First-principles data

HSE06 ΔSCF on r2SCAN+rVV10 geometries run on OH-terminated α-cristobalite SiO₂(101) bearing 4.9 single Si–OH groups per square nanometer, C atom (in C10H11HfO; bonded to H, 2 C and Hf; one of 10 alike) of the adsorbed product of the step O-Hf(C5H5)2Cl* + H2O → O-Hf(C5H5)2(OH)* + HCl (earlier: HfCp2Cl2 binds at O-H and loses Cl as HCl), coverage 0.61 per nm² (remark: its lab check passed, but had no case like this; the product may have lower forms) finished: carbon 1s ionisation energy referred to the adsorbate-free surface's vacuum level after calibration against a single measured line = 290.44 eV
PBEsol ΔSCF on r2SCAN+rVV10 geometries run on HfO₂ (amorphous, 6.7 surface OH per nm²), C atom (bonded to 2 H and 2 C; one of 4 alike) of intact adsorbed HexSH, coverage 0.84 per nm² (remark: its lab check passed, but had no case like this; one small patch, and a learned potential made the glass) finished: carbon 1s ionisation energy referred to the adsorbate-free surface's vacuum level after calibration against a single measured line = 289.21 eV
r2SCAN ΔSCF on r2SCAN+rVV10 geometries run on Ru(0001), with a quarter layer of O in hcp hollows (2×2), C atom (bonded to 3 H and C; 4.5 Å above the adsorbate-free surface's top heavy atom) of intact adsorbed acetylacetone (enol), coverage 0.99 per nm² (remark: its lab check passed, but had no case like this; the hole is probably overscreened in this small cell; a charge-transfer final state, so the main line may lie higher) finished: C 1s core-level binding energy relative to EF (calibrated against one experimental peak) = 285.94 eV